HSE06 hybrid DFT gives an Al substitutional neighboring a Mg substitutional in C (Fd-3m, no. 227) (charge 0, spin 1/2, about Cs symmetry, nucleus: C with 3 C at 1.50 to 1.53 Å and 1 Al at 1.93 Å, with the most spin, mean of 2 alike) a ¹³C hyperfine tensor eigenvalue with the smallest absolute value of 39.9 MHz, a principal ¹³C hyperfine coupling constant of intermediate magnitude of 40.5 MHz, a ¹³C hyperfine tensor eigenvalue with the largest absolute value of 127 MHz and a core-polarization correction to the ¹³C Fermi-contact hyperfine coupling of -32.6 MHz. HSE06 hybrid DFT predicts that a Sc substitutional on Si neighboring the O interstitial in 4H-SiC (4H polytype, charge +1, spin 1, on the quasi-cubic site of Si, about C1 symmetry, nucleus: C with 3 Si at 1.82 to 1.85 Å and 1 Sc at 2.08 Å, 3.58 Å from the atom with the most spin) (remark: the ground state is unsure) has a ¹³C hyperfine tensor eigenvalue with the smallest absolute value of -1.26 MHz, a principal ¹³C hyperfine coupling constant of intermediate magnitude of -1.47 MHz, a ¹³C hyperfine tensor eigenvalue with the largest absolute value of 15.1 MHz and a core-polarization correction to the ¹³C Fermi-contact hyperfine coupling of -6.25 MHz.